Cr2Hf2C3 in R3m / PET-OMat-S (machine-learned potential) / volume 12 Å³ per atom
ordered Sr0.5Ca0.5PdAl3 in #38 / PBEsol / volume 20 Å³ per atom
marcasite-type rhodium dinitride, -0.8% uniaxial strain along [010] / PET-OMat-S (machine-learned potential) / volume 9 Å³ per atom
Nb2InO6 in #12, at 8 GPa / r²SCAN / volume 12 Å³ per atom